Calculated properties

Ca3NiSr in No. 62 by Meep, on r2SCAN → wire-grid extinction ratio at 365 nm 8.6 dB, wire-grid transmittance at 365 nm 50 %
AlVO4 (aluminum orthovanadate) in No. 2 by Meep, on r2SCAN+U with the gap of HSE06 → wire-grid extinction ratio at 365 nm 0.0 dB, wire-grid transmittance at 365 nm 96 %
B2Fe5Ge in No. 140 by Meep, on r2SCAN → wire-grid extinction ratio at 365 nm 26.6 dB, wire-grid transmittance at 365 nm 65 %
Cu3Ge5K2O14 in No. 2 by Meep, on r2SCAN+U with the gap of HSE06 → wire-grid extinction ratio at 365 nm 0.0 dB, wire-grid transmittance at 365 nm 96 %
GaLaZn in No. 194 by Meep, on r2SCAN → wire-grid extinction ratio at 365 nm 20.7 dB, wire-grid transmittance at 365 nm 65 %
B2Ni5 in No. 15 by Meep, on r2SCAN → wire-grid extinction ratio at 365 nm 24.8 dB, wire-grid transmittance at 365 nm 65 %
Ca3Mn2O9W in No. 14 by Meep, on r2SCAN+U with the gap of HSE06 → wire-grid extinction ratio at 365 nm 4.5 dB, wire-grid transmittance at 365 nm 81 %
FeS8Ta4 in No. 194 by Meep, on r2SCAN+rVV10 → wire-grid extinction ratio at 365 nm 22.4 dB, wire-grid transmittance at 365 nm 69 %
In2MgTi in No. 123 by Meep, on r2SCAN → wire-grid extinction ratio at 365 nm 36.1 dB, wire-grid transmittance at 365 nm 66 %
Ge2Sc5Te2 in No. 64 by Meep, on r2SCAN+rVV10 → wire-grid extinction ratio at 365 nm 22.1 dB, wire-grid transmittance at 365 nm 66 %
Ga3Y4Zn in No. 229 by Meep, on r2SCAN → wire-grid extinction ratio at 365 nm 25.4 dB, wire-grid transmittance at 365 nm 68 %
FeNb3Se6 in No. 182 by Meep, on r2SCAN → wire-grid extinction ratio at 365 nm 23.3 dB, wire-grid transmittance at 365 nm 67 %
PrAuIn in P-62m by Meep, on r2SCAN → wire-grid extinction ratio at 365 nm 28.0 dB, wire-grid transmittance at 365 nm 67 %
B2CoMn2 in No. 65 by Meep, on r2SCAN → wire-grid extinction ratio at 365 nm 31.9 dB, wire-grid transmittance at 365 nm 66 %
Sn2SrZn2 in No. 11 by Meep, on r2SCAN → wire-grid extinction ratio at 365 nm 33.1 dB, wire-grid transmittance at 365 nm 70 %
hexagonal FeGe in P6/mmm by Meep, on r2SCAN → wire-grid extinction ratio at 365 nm 29.0 dB, wire-grid transmittance at 365 nm 65 %
Ni2B in Pnma by Meep, on r2SCAN → wire-grid extinction ratio at 365 nm 28.5 dB, wire-grid transmittance at 365 nm 66 %
Mn3Ni34O40 in No. 139 by Meep, on r2SCAN+U with the gap of HSE06 → wire-grid extinction ratio at 365 nm 0.6 dB, wire-grid transmittance at 365 nm 95 %
Ga2Ni3Tm in No. 191 by Meep, on r2SCAN → wire-grid extinction ratio at 365 nm 24.7 dB, wire-grid transmittance at 365 nm 65 %
hexagonal Co2Ge in P63/mmc by Meep, on r2SCAN → wire-grid extinction ratio at 365 nm 25.5 dB, wire-grid transmittance at 365 nm 65 %
GeSe2 (germanium(IV) selenide) in No. 164 by Meep, on r2SCAN → wire-grid extinction ratio at 365 nm 26.2 dB, wire-grid transmittance at 365 nm 67 %
Nd6Se8Tb in No. 225 by Meep, on r2SCAN → wire-grid extinction ratio at 365 nm 7.9 dB, wire-grid transmittance at 365 nm 80 %
Ca4O11Ti4 in No. 1 by Meep, on r2SCAN+U with the gap of HSE06 → wire-grid extinction ratio at 365 nm 1.9 dB, wire-grid transmittance at 365 nm 91 %
Sc3SbSe2 in C2/c by Meep, on r2SCAN → wire-grid extinction ratio at 365 nm 19.9 dB, wire-grid transmittance at 365 nm 67 %
Bi2O2Te in I4/mmm, gap: own, wavelength: 365, period: 100, width: 30, height: 150 by Meep, on r2SCAN → wire-grid extinction ratio at 365 nm 41.3 dB, wire-grid transmittance at 365 nm 62 %
Ir2Pr8Ru3 in No. 12 by Meep, on r2SCAN → wire-grid extinction ratio at 365 nm 30.2 dB, wire-grid transmittance at 365 nm 67 %
Pd2Pt3Sm in No. 191 by Meep, on r2SCAN → wire-grid extinction ratio at 365 nm 25.2 dB, wire-grid transmittance at 365 nm 67 %
Cu4Si2Y in No. 65 by Meep, on r2SCAN → wire-grid extinction ratio at 365 nm 26.2 dB, wire-grid transmittance at 365 nm 65 %
MoNbTe4 in No. 187 by Meep, on r2SCAN → wire-grid extinction ratio at 365 nm 39.9 dB, wire-grid transmittance at 365 nm 61 %
Ir3NiO6 in No. 10 by Meep, on r2SCAN → wire-grid extinction ratio at 365 nm 12.4 dB, wire-grid transmittance at 365 nm 75 %
tau-manganese aluminum by Meep, on r2SCAN → wire-grid extinction ratio at 365 nm 33.1 dB, wire-grid transmittance at 365 nm 65 %
In2O7V2 in No. 227 by Meep, on r2SCAN+U with the gap of HSE06 → wire-grid extinction ratio at 365 nm 2.5 dB, wire-grid transmittance at 365 nm 92 %